DFT results

[GGA-PBEsol] SnAgCa2 (Amm2), -0.8% uniaxial strain parallel to [001]: atomic volume = 27 Å³/atom
[PET-OMAD-S (machine-learned potential)] titanium diselenide (TiSe2), 2D sheet: E_f = -1.1 eV per atom
[GGA-PBEsol] Mn2PtNi9 (P4/mmm): E_f = -0.1 eV per atom
[GGA-PBEsol] Bi2CTe (Cm): average DOS within approximately ±0.2 eV of the Fermi level = 0.163 states/eV per atom, average Fermi velocity = 4.434 10⁵ m/s
[GGA-PBEsol] Ti2CaBaO6 (Fm-3m), biaxially strained by +1% in the (110) plane: atomic volume = 12 Å³/atom
[GGA-PBEsol] AlGa2ScO6 (R3): static dielectric constant = 15
[HSEsol] SnTiF8, 2D sheet, under an in-plane biaxial strain of +2%: theoretical E_g^dir = 6.015 eV
[B3LYP] Ti2SrGeO6 (P4/mmm), at 2 GPa: theoretical E_g^dir = 3.919 eV
[PET-OMat-S (machine-learned potential)] O3-NaScO2 (R-3m), +4.5% biaxial strain in the (0001) plane: strain energy = 42.99 meV atom⁻¹, average in-plane normal stress (+ tensile, − compressive) = 11.83 GPa
[r²SCAN] V4BiO10 (C2/m): net spin moment = 0.2 μ_B/atom
[GGA-PBE] Cu2SSe (P-6m2): theoretical band gap = 0.0 eV
[GGA-PBE] delafossite PdCoO2 (R-3m), -4.5% uniaxial strain along [1-100]: average Fermi velocity = 5.539 10⁵ m/s, strain energy = 17.15 meV atom⁻¹, σ_uniaxial (tensile > 0) = -11.53 GPa